DFT results

Q: What does r²SCAN+rVV10 with HSE06 band edges give for Pt(001) in contact with MgO(110)?
A: The E<sub>c</sub> − E<sub>F</sub> at the interface is 3.65 eV.

Q: What does r²SCAN+rVV10 with HSE06 band edges give for Re(0001) in contact with WO<sub>3</sub>(−101)?
A: The E<sub>c</sub> − E<sub>F</sub> at the interface is -0.00909 eV.

Task: estimate the r²SCAN+rVV10 with HSE06 band edges result for a film of Ta<sub>3</sub>Al<sub>2</sub>C(100) on SnO<sub>2</sub>(100), coincidence cell 2 (remark: this method failed a lab check: a barrier's change between two metals on one substrate).
Answer: E<sub>c</sub> − E<sub>F</sub> at the interface -0.377 eV and E<sub>F</sub> − E<sub>v</sub> at the interface 3.23 eV

Task: estimate the r²SCAN+rVV10 with HSE06 band edges result for a film of Ni<sub>3</sub>B(010) on cubic C(111) (remark: this method failed a lab check: a barrier's change between two metals on one substrate).
Answer: E<sub>c</sub> − E<sub>F</sub> at the interface 4.51 eV and E<sub>F</sub> − E<sub>v</sub> at the interface 0.792 eV

Task: estimate the r²SCAN+rVV10 with HSE06 band edges result for Pm-3m SmRh(110) on F-43m BAs(110) (remark: this method failed a lab check: a barrier's change between two metals on one substrate; 4f levels left out).
Answer: E<sub>c</sub> − E<sub>F</sub> at the interface 0.931 eV and E<sub>F</sub> − E<sub>v</sub> at the interface 0.824 eV

Task: estimate the r²SCAN+rVV10 with HSE06 band edges result for the 1L-WSe<sub>2</sub>/Sb(0001) interface (remark: this method failed a lab check: a barrier's change between two contacts, against spectra).
Answer: E<sub>c</sub> − E<sub>F</sub> at the interface 0.627 eV and E<sub>F</sub> − E<sub>v</sub> at the interface 1.12 eV

Task: estimate the r²SCAN+rVV10 with HSE06 band edges result for a film of Th(111) on AlN(0001)B, coincidence cell 2 (remark: this method failed a lab check: a barrier's change between two metals on one substrate).
Answer: E<sub>c</sub> − E<sub>F</sub> at the interface 1.87 eV and E<sub>F</sub> − E<sub>v</sub> at the interface 3.77 eV

Q: What does r²SCAN+rVV10 with HSE06 band edges give for a film of TaB<sub>2</sub>(10-12) on BP(110) (remark: this method failed a lab check: a barrier's change between two metals on one substrate)?
A: The E<sub>c</sub> − E<sub>F</sub> at the interface is 1.23 eV and the E<sub>F</sub> − E<sub>v</sub> at the interface is 0.722 eV.